Calculated properties

compound & space group & system & method & remark & result \\
\hline
Re & P63/mmc & F migration by the interstitial mechanism, in the fastest direction, along [001], under 1 bar each of HF and H2, as if the solution stayed dilute and no compound formed & r²SCAN + harmonic transition-state theory & not checked against measurements; reaching this path from the most stable site may cost more & log10 of the permeability in atoms/(m s) (100 °C) -56.8; log10 of the permeability in atoms/(m s) (400 °C) -23.8; log10 of the permeability in atoms/(m s) (800 °C) -8.4 \\
a-In-Ga-O (cation ratio In:Ga = 1:2) & - & O atom (bonded to 1 In and 2 Ga; 3.42 Å from the defect) at an O vacancy (charge 0; the missing O was bonded to 2 In and 1 Ga; nearest metals In at 1.8 Å, Ga at 1.8 Å, In at 2.5 Å, Ga at 3.6 Å and Ga at 3.6 Å) & r²SCAN & not checked against measurements; a learned potential made the glass; with the core hole its sign may differ & initial-state O 1s binding-energy shift (relative to its element's mean in the defect-free film) -0.63 eV; initial-state O 1s binding-energy shift (relative to the same atom without the defect) 0.01 eV \\
CCCH2CHC(O)O adsorbed on the Ir(100) surface & - & - & RPBE//rev-vdW-DF2 & the same calculation in rev-vdW-DF2 missed its lab check & formation energy (against CH4(g), H2O(g) and H2(g)) 7.56 eV \\
zinc-blende GaSb & F-43m & Sb on Ga's site, net spin 1 μB at charge +1 and 0 μB at charge 0 & r²SCAN & one charge would lose its carrier to a band; such energies were too low in their lab check & vertical emission energy if radiative (hole capture at charge 0) 0.40 eV \\
near-interface Si dangling bond backed by three Si, HfO2 on Si(001) & - & 0.6 Å into the Si from interface 1, the upper (001) face of Si against HfO2, total charge 0, reaction: Si• + NH3 → Si-NH2 + H & HSE06 + transition-state theory with a kT/h prefactor & one path at one site in one model; the bonds that change differ from those named; the released atom ends up bonded, not free; the products have a lower arrangement; not checked against measurements & log10 of the zero-point-corrected reverse rate per second (at 125 °C) 4.4; log10 of the zero-point-corrected reverse rate per second (at 400 °C) 8.1 \\
α-cristobalite SiO2(101) slab with a surface F density of 4.9 atoms/nm² & - & N atom (bonded to 2 C and Hf; one of 3 alike) of intact adsorbed Hf(NEtMe)4, coverage 0.61 per nm² & PBEsol ΔSCF on r²SCAN+rVV10 geometries & not checked against measurements & core-level N 1s binding-energy shift (relative to N bonded to 2 C and Hf in gaseous Hf(NEtMe)4) 0.58 eV \\
Si2N2O & Cmc21 & vanadium (V, which isn't a vacancy) on Si's site, charge -2, spin 3/2, about C1 symmetry, nucleus: V with 1 O at 1.92 Å and 3 N at 2.04 to 2.05 Å, part of the defect and with the most spin & PBEsol on HSE06 geometries & - & net spin on the atom (in its Voronoi cell) 2.474 electrons \\
a-In-Ga-O (cation ratio In:Ga = 3:1) & - & O atom (bonded to 4 In at 2.10 to 2.33 Å), defect-free, quenched sample 6 & LAK on r²SCAN geometries & such values missed their lab check; a learned potential made the glass & quadrupole coupling C_Q of ¹⁷O 1.46 MHz \\
Al(CH3)2 adsorbed on Al-terminated RuAl(100) precovered with 2.5 (EtCp) per nm² & - & 1.61 nm² cell & optB88-vdW//rev-vdW-DF2 & the same calculation in rev-vdW-DF2 missed its lab check on clean surfaces; the layer rearranges into a higher form than its reference, and a lower one may exist; an adsorbed state may be short-lived; the search may have missed a lower arrangement of the layer; the clean surface's cell may differ in width & change in adsorption energy from the clean surface (positive if weaker) 0.52 eV \\
exchange reaction Hf(CH3)F3(g) + Al(CH3)3(g) → Hf(CH3)2F2(g) + Al(CH3)2F(g) & - & - & collision-limit rate theory on r²SCAN-D4//ωB97X-D3(BJ) & not checked against measurements; no saddle was found, and the real rate may be far lower; the pair may be trapped as a complex & log10 of an upper bound on the rate constant in cm³ molecule⁻¹ s⁻¹ (100 °C, high-pressure limit) -12.2; log10 of an upper bound on the rate constant in cm³ molecule⁻¹ s⁻¹ (200 °C, high-pressure limit) -11.4; log10 of an upper bound on the rate constant in cm³ molecule⁻¹ s⁻¹ (300 °C, high-pressure limit) -10.9; log10 of an upper bound on the rate constant in cm³ molecule⁻¹ s⁻¹ (400 °C, high-pressure limit) -10.5 \\
decomposition of CH3CH2OH* to CH2CH2OH* + H* over Ru(0001) in the presence of coadsorbed cyclopentadienyl (Cp) at 1.9 nm⁻² & - & 1.59 nm² cell & rev-vdW-DF2 & - & C-H distance in the transition state (breaking bond) 1.52 Å; magnitude of the transition state's imaginary frequency (rigid slab) 964 cm-1; net Bader charge on the adsorbate in the transition state -0.20 e; zero-point correction to the forward barrier -0.16 eV \\
H/Ge(001)-(2×1) & - & reaction GeCl2(g) + H* → GeHCl2* (insertion in a surface bond) at a surface Sn atom next to Ge, 2.56 nm² cell & transition-state theory on ωB97M-V//r²SCAN+rVV10 with a CCSD(T) cluster correction & not checked against measurements & log10 of the rate of crossing the barrier in s⁻¹ (from the gas at 1 Torr, per free site, 300 °C) -2.6; log10 of the rate of crossing the barrier in s⁻¹ (from the gas at 1 Torr, per free site, 400 °C) -2.0; log10 of the rate of crossing the barrier in s⁻¹ (from the gas at 1 Torr, per free site, 500 °C) -1.5; log10 of the rate constant of crossing the barrier in s⁻¹ (from the adsorbed state, 300 °C) 3.1; log10 of the rate constant of crossing the barrier in s⁻¹ (from the adsorbed state, 400 °C) 4.5; log10 of the rate constant of crossing the barrier in s⁻¹ (from the adsorbed state, 500 °C) 5.6 \\